## InGaZnO$_{4}$ in the amorphous state, Ga atom (bonded to 5 O; 2.33 Å from the defect) at interstitial H (charge -1; as a hydroxyl; nearest metals Ga at 2.3 Å, In at 2.8 Å, In at 2.9 Å, In at 3.2 Å and In at 3.3 Å)
HSE06 on r2SCAN geometries results
remark: such values missed their lab check; a learned potential made the glass; it may ionize in a larger cell; metals trap two of the electrons, and in HSE06 such forms are almost never as stable as charge +1
quadrupole coupling C_Q of ⁷¹Ga: -13.2 MHz

## amorphous Ga-Zn oxide (Ga:Zn = 5:1), Ga atom (bonded to 4 O; 3.87 Å from the defect) (the lower in coupling of 2 such) at an O vacancy holding one H (charge -1; as H on metal; the missing O was bonded to 3 Ga; nearest metals Ga at 1.6 Å, Ga at 1.8 Å, Ga at 2.1 Å, Ga at 3.4 Å and Ga at 3.4 Å)
DFT-r2SCAN results
remark: such values missed their lab check; a learned potential made the glass; metals trap two of the electrons, and in HSE06 such forms are almost never as stable as charge +1
quadrupole coupling C_Q of ⁷¹Ga: 8.0 MHz
field-gradient asymmetry η: 0.77

## amorphous Ga2O3, Ga atom (bonded to 5 O; 3.26 Å from the defect) at interstitial H (charge +1; as a hydroxyl; nearest metals Ga at 2.3 Å, Ga at 2.4 Å, Ga at 2.5 Å, Ga at 2.7 Å and Ga at 3.1 Å)
DFT-r2SCAN results
remark: such values missed their lab check; a learned potential made the glass
quadrupole coupling C_Q of ⁷¹Ga: -7.1 MHz
field-gradient asymmetry η: 0.70